Computed values

## Co2AgAl (No. 187), (11-20) facet, 6.7 Å film
GGA-PBEsol results
E_vac − EF: 4.28 eV

## Ti2SiAsTe2 (P-4m2), sheet, 3 layers
rVV10 results
remark: doubtful
E_vac − EF: 4.84 eV